crystal, symmetry, case, functional, remark, result
O adatom on clean InP(110), -, coverage 0.68 per nm², ωB97M-V//r²SCAN+rVV10, the same calculation in r2SCAN+rVV10 missed its lab check, adsorbate binding energy E_b (more negative = stronger binding) -4.19 eV; E(adsorbate/surface) − E(surface) − ½E(O2) -1.52 eV
"isolated In adatom on the clean, Ti-terminated TiN(111) surface", -, unreacted with the surface, r²SCAN+rVV10, this method missed its lab check; the slab's magnetism may be an artefact, "adatom adsorption energy vs. free atom, sign chosen so that positive means bound 3.27 eV"
"loss of one F atom from adsorbed WOF4 to the surface, forming WOF3* and F*, on Si-terminated WSi2(112) in the tetragonal phase", -, -, rev-vdW-DF2, the saddle is mainly another motion than the bond's breaking, "length of the breaking W-F bond in the transition state 2.22 Å; imaginary frequency of the transition state (magnitude, rigid slab) 55 1/cm; Q_ads^TS (Bader, net) -1.02 e; ZPE difference between transition state and initial state -0.03 eV"
gas-phase reaction GaMe(NMe2)2 → Ga(NMe2)2 + Me, -, -, CCSD(T)//PBE0-D3(BJ), not checked against measurements, BDE at 298 K 325.8 kJ mol⁻¹
conversion of Si2H6* and I* to SiH3SiH2* and HI* on the Si-terminated (210) facet of TiSi (unit cell with b < c < a), -, -, optB88-vdW//rev-vdW-DF2, not checked against measurements; an adsorbate has partly split, ΔE_r (each adsorbed species calculated separately) 0.90 eV
"indium gallium oxide (amorphous, 2 In per 1 Ga)", -, "In atom (bonded to 5 O at 2.05 to 2.13 Å), defect-free, quenched sample 2", HSE06 on r²SCAN geometries, "such values missed their lab check, which had only other elements; a learned potential made the glass", indium-115 quadrupolar coupling C_Q 265 MHz
oxygen at the coincidence interface joining the (111) face of copper to the tantalum-terminated (0001) face of trigonal Ta2N, -, "one solute atom per 0.72 nm², matched at 13:9 surface cells, rotated by 13.9°, Ta2N strained by -1.2% and -1.2%", r²SCAN, "this method missed its lab check; an idealized interface, with no sites tried inside the Ta2N; the conductor would break within itself first", "change in ideal work of separation per segregant atom, Rice-Wang thermodynamic model, segregant on the Cu fracture surface (negative if embrittling) 0.66 eV; change in ideal work of separation per area, solute remaining on the Cu surface 0.15 J m-2"
fcc Ir0.5Rh0.5 with random site occupancy, -, -, r²SCAN, -, mean Bader partial charge of Rh 0.07 e; mean Bader partial charge of Ir -0.07 e
Au3Cd5, I4/mcm, r2SCAN structure, HSE06 + Boltzmann transport with a constant mean free path, the same calculation in r2SCAN missed its lab check, "ordinary R_H (B ∥ a, B → 0, 295 K) -2.85 ×10⁻¹⁰ m³/C; initial slope dρ_H/dB of the ordinary Hall resistivity at 295 K for B ∥ c (negative if electron-like) -9.59 ×10⁻¹⁰ m³/C; orientationally averaged weak-field ordinary Hall coefficient at 295 K -5.10 ×10⁻¹⁰ m³/C"
Si–Si bond oxidation by HO2⁻ in water at a SiHF-Si edge site of the H-capped Si10 cage cluster modeling Si(100), -, "3 further explicit waters, etchant at 1 mol/L, multistep oxidation", LC-ωPBE-D3(BJ)/SMD//B3LYP-D4, this method missed its lab check, "Gibbs free energy of association of the separated reactants into the reactant complex at 25 °C 20.6 kJ mol⁻¹; free energy of the adduct intermediate relative to the isolated reactants at 25 °C -30.3 kJ mol⁻¹; ΔG‡ of TS2 for Si–O formation with Si–Si cleavage, O–O cleavage and H transfer at 25 °C, measured from the separated reactants 16.9 kJ mol⁻¹; free energy of the product complex with respect to the isolated reactants at 25 °C -519.0 kJ mol⁻¹"
Ti4/Al(111), -, unreacted with the surface, r²SCAN+rVV10, this method missed its lab check, energy of the heaped or upright form less the flat-lying form 0.99 eV
unsupported (001) nanosheet comprising 12 cationic layers of orthorhombic Pca21-Hf0.5Zr0.5O2, -, "polar axis c, Hf and Zr in alternate planes, with 1 × (F⁻ added on the positive face and O replaced by F on the negative face) per 26 Å² cell", one-shot HSE06 on r²SCAN+rVV10 orbitals and geometries, not checked against measurements; the k-mesh can miss a band edge, bulk-based EA of the positively polarized surface 1.84 eV; electron affinity from the bulk CBM at the negative polar surface 2.30 eV